Computed values

Q: What does a search for other structures (r²SCAN, from learned potentials' guesses) give for CrCuO6Te in P4_2nm?
A: The energy of the lowest competing structure found in a search relative to this crystal is 33 meV/atom.